{"compound": "CuIrNiS4", "space_group": "No. 74", "method": "r²SCAN+SOC", "electronic density of states near the Fermi level (within about 0.4 eV) [states/eV per atom]": 0.458}
{"compound": "Rh2Pd13", "space_group": "P-1", "system": "Ag substituting for Rh, 1 in 4", "method": "PBEsol", "electronic density of states near the Fermi level (within about 0.4 eV) [states/eV per atom]": 1.656}
{"compound": "GaPd9Sn2", "space_group": "No. 107", "system": "neutral Ga antisite on the Sn site (GaSn) (site 2 of 2), 24 atoms per supercell", "method": "r2SCAN", "electronic density of states near the Fermi level (within about 0.4 eV) [states/eV per atom]": 0.331}
{"compound": "HfIn2", "space_group": "No. 123", "method": "r2SCAN", "electronic density of states near the Fermi level (within about 0.4 eV) [states/eV per atom]": 0.654}
{"compound": "PdNiIn4", "space_group": "Fmmm", "method": "HSE06", "electronic density of states near the Fermi level (within about 0.4 eV) [states/eV per atom]": 0.346}
{"compound": "In6Pd", "space_group": "No. 123", "method": "HSE06", "electronic density of states near the Fermi level (within about 0.4 eV) [states/eV per atom]": 0.401}
{"compound": "Ag4CaMg", "space_group": "No. 216", "method": "PBEsol", "electronic density of states near the Fermi level (within about 0.4 eV) [states/eV per atom]": 0.481}
{"compound": "Ga8PtY2", "space_group": "No. 123", "method": "PBEsol", "electronic density of states near the Fermi level (within about 0.4 eV) [states/eV per atom]": 0.351}